formula & symmetry & functional & remark & energy of mixing ΔE_mix (reference states: CsAuCl₃ and CsAuI₃, both in space group I4/mmm) [meV per atom] \\
\hline
CsAuI2Cl & I4/mmm & AM05 & doubtful: it includes the strain energy of another functional's geometry & -3.306 \\
AuCsICl₂ & Fmmm, No. 69 & MACE-MPA-0 (machine-learned potential) & doubtful: the cell and its end members may not have kept one structure & 7.457 \\